{"compound": "Ti5Rh6Au", "space_group": "Immm, #71", "method": "r²SCAN", "ε1 at 633 nm": 9.2, "absorptive part ε2 of the complex permittivity for 633 nm light": 24}
{"compound": "HfTi2InB", "space_group": "P4/mmm, #123", "method": "r²SCAN", "ε1 at 633 nm": 17, "absorptive part ε2 of the complex permittivity for 633 nm light": 18}
{"compound": "Ti3TaN", "space_group": "C2/m, #12", "method": "r²SCAN", "ε1 at 633 nm": -1.3, "absorptive part ε2 of the complex permittivity for 633 nm light": 21}
{"compound": "BaAlSi", "space_group": "Pnma, #62", "method": "r²SCAN", "ε1 at 633 nm": 4.3, "absorptive part ε2 of the complex permittivity for 633 nm light": 10}
{"compound": "La2ZnIn", "space_group": "P4/mmm", "method": "r²SCAN", "ε1 at 633 nm": -0.73, "absorptive part ε2 of the complex permittivity for 633 nm light": 22}
{"compound": "ordered CaGa0.8Al0.2", "space_group": "P4/mmm, #123", "method": "r²SCAN", "ε1 at 633 nm": -11, "absorptive part ε2 of the complex permittivity for 633 nm light": 14}
{"compound": "Y6SiP2Se3", "space_group": "C2/m", "method": "r²SCAN", "ε1 at 633 nm": 4.8, "absorptive part ε2 of the complex permittivity for 633 nm light": 6.3}
{"compound": "La2Zn5Ge3", "space_group": "Ibam, #72", "method": "r²SCAN", "ε1 at 633 nm": 0.37, "absorptive part ε2 of the complex permittivity for 633 nm light": 25}
{"compound": "MgNi2Ge2", "space_group": "I4/mmm, #139", "method": "r²SCAN", "ε1 at 633 nm": -8.4, "absorptive part ε2 of the complex permittivity for 633 nm light": 13}
{"compound": "ScTiRh4Al2", "space_group": "P4/mmm, #123", "method": "r²SCAN", "ε1 at 633 nm": 2.4, "absorptive part ε2 of the complex permittivity for 633 nm light": 21}
{"compound": "Rh3InAl2", "space_group": "P4/mmm", "method": "r²SCAN", "ε1 at 633 nm": 0.47, "absorptive part ε2 of the complex permittivity for 633 nm light": 17}
{"compound": "RhGaSb", "space_group": "F-43m, #216", "method": "r²SCAN", "ε1 at 633 nm": -0.35, "absorptive part ε2 of the complex permittivity for 633 nm light": 14}